{"formula": "ZnMgO2", "sg": "Pm", "xc": "DFT-PBE", "shortest distance from O to its first shell of neighbours [Å]": 2.109, "longest distance from O to its first shell of neighbours [Å]": 2.182}
{"formula": "TiZrN2", "sg": "P-6m2", "xc": "PET-OMat-S (machine-learned potential)", "formation energy [eV/atom]": -1.66}
{"formula": "CdPbS2", "sg": "P3m1", "case": "at a pressure of 2 GPa", "xc": "DFT-r2SCAN", "volume [Å³/atom]": 28.7}
{"formula": "AlGaIn2Se6", "sg": "Cm", "xc": "MACE-MPA-0 (machine-learned potential)", "formation energy [eV/atom]": -0.56}
{"formula": "CoCuLi4O4", "sg": "P2/m", "xc": "revPBE", "remark": "doubtful: it includes the strain energy of another functional's geometry", "formation energy [eV/atom]": -1.22}
{"formula": "NaNbO3", "sg": "R3m", "xc": "GW (G0W0 from PBE)", "calculated band gap [eV]": 3.96, "experiment": "NaNbO3 (Pbcm): band gap = 3.4 eV (approximate typical value)"}
{"formula": "silver difluoride (AgF2)", "sg": "P21/c", "xc": "r²SCAN+rVV10", "density of states within about 0.2 eV of the Fermi level [states/eV per atom]": 0.496}
{"formula": "W2SSe3", "sg": "P-6m2", "case": "-3% uniaxial strain along [11-20], other dimensions held", "xc": "PBE+D3(BJ)", "energy relative to the unstrained cell [meV/atom]": 12.40, "uniaxial stress, positive in tension [GPa]": -7.181}
{"formula": "Sr2PbSnF8", "sg": "P4mm", "xc": "PET-MAD-S 1.6+D3(BJ) (machine-learned potential)", "volume [Å³/atom]": 15.8}
{"formula": "ZnPdPtCo", "sg": "Pmm2", "case": "(100) plane strained biaxially by -1%", "xc": "DFT-PBEsol", "remark": "doubtful: it includes the strain energy of another functional's geometry", "energy relative to the unstrained cell [meV/atom]": -5.919}
{"formula": "Sn3Ge5", "sg": "Pm", "case": "(001) plane strained biaxially by -0.5%", "xc": "GFN1-xTB (tight binding)", "volume [Å³/atom]": 26.8}
{"formula": "PtV3Si4", "sg": "Pm", "xc": "DFT-PBEsol", "density of states within about 0.2 eV of the Fermi level [states/eV per atom]": 0.878, "spin polarisation near the Fermi level [%]": 6.83, "largest spin moment on one atom [μB]": 0.438}
{"formula": "MoSTe", "case": "2D slab", "xc": "rev-vdW-DF2", "remark": "doubtful", "electron affinity [eV]": 4.99}
{"formula": "HfCoSi", "sg": "Pnma", "xc": "DFT-PBE", "lattice constant a [Å]": 6.395, "lattice constant b [Å]": 3.831, "lattice constant c [Å]": 7.084}
{"formula": "1T-hafnium diselenide", "case": "(0001) plane strained biaxially by +3%", "xc": "PBE+D3(BJ)", "remark": "doubtful", "hole mass (harmonic mean over directions) [m_e]": 0.427}
{"formula": "Al5GaP3As3", "sg": "Cm", "case": "fixed InAl5P3As3 cell", "xc": "DFT-PBE", "mean distance to the nearest neighbour [Å]": 2.440, "mean distance from the Ga site to its 4 nearest neighbours [Å]": 2.483}